Computed values

compound	symmetry	system	functional	remark	ω_max(Γ) [cm-1]
Na3IF2	P-3m1	-	SOGGA11	without LO-TO splitting	277
ordered In2As0.5P0.5Bi	I-4	+1.5% (001) biaxial strain	N12	without LO-TO splitting	285
NiSnF6	R-3	-	MACE-MPA-0 (machine-learned potential)	without LO-TO splitting	595
Ca2PF	Pmmn	+1% (001) biaxial strain	MACE-MPA-0 (machine-learned potential)	without LO-TO splitting	322
Mg3Nb2O8	C2/m	-1.5% uniaxial deformation along [001]	MACE-MPA-0 (machine-learned potential)	without LO-TO splitting	798
YWO4	Cmmm	-3% biaxial (001) strain at constant perpendicular cell length	PBEsol	without LO-TO splitting	869
NaGaS2	P-3m1	-	vdW-DF-C09	without LO-TO splitting	312
CaSnSi2O7	C2	-	rigid-ion Morse (force field)	without LO-TO splitting	957